Calculated properties

* Au5Ag (C2/m), (100) surface, 21.5 Å film: MACE-MPA-0 (machine-learned potential) surface energy per unit area 0.62 J/m²